When substitutional arsenic on the hafnium site in monoclinic hafnium(IV) oxide in P21/c, no. 14 (spin magnetic moments of 0 and 1 μB in charge states -3 and -4, respectively) is calculated with HISS (remark: one charge is never the lowest (negative U); the same atoms are lower as another defect; a lower electronic state was found; it has rearranged away from the named sites; other motions may carry the capture; one vibration describes it poorly; the carrier changes its orbital on the way; the host also self-traps holes; from an extrapolated curve; such barriers missed their lab check, and real ones can be far lower), the Marcus barrier for hole capture in charge state -4 is 0.55 eV.

We ran DD-r²SCAN on substitutional beryllium on the silicon site in low quartz (silicon(IV) oxide) (spin magnetic moments of 0 and 1 μB in charge states 0 and -1, respectively) (remark: the spin is unsure; a lower electronic state was found; such barriers missed their lab check, and real ones can be far lower) and found that its Marcus activation energy for electron capture by the defect in charge state 0 is 0.29 eV and its Marcus barrier for hole capture in charge state -1 is 0.03 eV.

We ran r²SCAN on a pair made of a carbon vacancy defect and substitutional titanium on the silicon site in 4H-carborundum (on a hexagonal C lattice site and a quasi-cubic Si lattice site, total spin moment 0 μB in the +2 charge state and 1 μB in the +1 charge state) (remark: such barriers missed their lab check, and real ones can be far lower) and found that its Marcus activation energy for electron capture by the defect in charge state +2 is 1.79 eV, its classical hole capture barrier at charge +1 from the configuration coordinate diagram is 0.00 eV and its Marcus barrier for hole capture in charge state +1 is 0.00 eV.

We ran DD-r²SCAN on As on Si's site next to a vacancy of Si in diamond cubic Si in Fd-3m (net spin 0 μB at charge +1 and 1 μB at charge 0) (remark: the carrier moves to other atoms on the way, and a lower barrier may exist; such barriers missed their lab check, and real ones can be far lower) and found that its Marcus activation energy for electron capture by the defect in charge state +1 is 1.29 eV.

When a pair made of a nitrogen vacancy defect and substitutional magnesium on the silicon site in beta-trisilicon tetranitride in P63/m, no. 176 (3-fold Si-coordinated N site, mean distance 1.73 Å, total magnetic moment 0 μB for q = -1 and 1 μB for q = -2) is calculated with DD-r²SCAN (remark: such barriers missed their lab check, and real ones can be far lower), the Marcus activation energy for electron capture by the defect in charge state -1 is 0.29 eV.

We ran DD-r²SCAN on a native gallium interstitial in beta-gallium sesquioxide in C2/m, no. 12 (spin magnetic moments of 0 and 1 μB in charge states +3 and +2, respectively) (remark: one charge is never the lowest (negative U); the host also self-traps holes; from an extrapolated curve; such barriers missed their lab check, and real ones can be far lower) and found that its Marcus barrier for hole capture in charge state +2 is 1.20 eV.

When a pair made of a gallium vacancy defect and substitutional manganese on the gallium site in wurtzite gallium mononitride in P63mc, no. 186 (spin magnetic moments of 4 and 5 μB in charge states +1 and 0, respectively) is calculated with HSE (remark: the spin is unsure; a lower electronic state was found; such barriers missed their lab check, and real ones can be far lower), the Marcus activation energy for electron capture by the defect in charge state +1 is 0.82 eV and the Marcus barrier for hole capture in charge state 0 is 0.02 eV.

When a pair made of interstitial hydrogen and a germanium vacancy in diamond-cubic germanium in Fd-3m, no. 227 (spin magnetic moments of 1 and 0 μB in charge states -2 and -3, respectively) is calculated with DD-r²SCAN (remark: less sure for a partly filled level; such barriers missed their lab check, and real ones can be far lower), the Marcus activation energy for electron capture by the defect in charge state -2 is 0.02 eV and the Marcus barrier for hole capture in charge state -3 is 1.46 eV.